Calculated properties

We ran ωB97X-D3(BJ) on gaseous Ru(OMe)3⁺ (triplet, cation of: trimethoxoruthenium) and found that its shortest Ru-O distance (center to ligand) is 1.768 Å, its longest Ru-O distance (center to ligand) is 1.780 Å, its smallest O-Ru-O angle is 117 degrees and its largest O-Ru-O angle is 126 degrees.
When gaseous Ru(acac)3⁺ (triplet, cation of: tris(acetylacetonato)ruthenium) is calculated with ωB97X-D3(BJ), the shortest Ru-O distance (center to ligand) is 1.952 Å, the longest Ru-O distance (center to ligand) is 1.975 Å, the smallest O-Ru-O angle is 89 degrees and the largest O-Ru-O angle is 180 degrees.
We ran PBE0-D3(BJ) on gaseous Ru(acac)3 (acac: acetylacetonato) and found that its shortest Ru-O distance (centre to ligand) is 1.992 Å, its longest Ru-O distance (centre to ligand) is 2.015 Å, its intrinsic atomic orbital charge on the central Ru is 1.28 e and its Bader charge on the central Ru is 1.72 e.
We ran ωB97X-D3(BJ) on gaseous Ru(acac)(CO) (name: (acetylacetonato)(carbonyl)ruthenium) and found that its shortest Ru-O distance (center to ligand) is 2.001 Å, its longest Ru-O distance (center to ligand) is 2.034 Å, its Ru-C distance (center to ligand) is 1.856 Å, its smallest C-Ru-O angle is 91 degrees, its largest C-Ru-O angle is 177 degrees and its O-Ru-O angle is 93 degrees.
We ran ωB97X-D3(BJ) on gaseous Ru(OH)4 (name: tetrahydroxoruthenium) and found that its shortest Ru-O distance (center to ligand) is 1.818 Å, its longest Ru-O distance (center to ligand) is 1.942 Å, its smallest O-Ru-O angle is 89 degrees and its largest O-Ru-O angle is 120 degrees.
When gaseous RuO2(OH)2⁺ (doublet, cation of: dihydroxodioxoruthenium) is calculated with ωB97X-D3(BJ), the shortest Ru-O distance (center to ligand) is 1.615 Å, the longest Ru-O distance (center to ligand) is 1.794 Å, the smallest O-Ru-O angle is 103 degrees and the largest O-Ru-O angle is 116 degrees.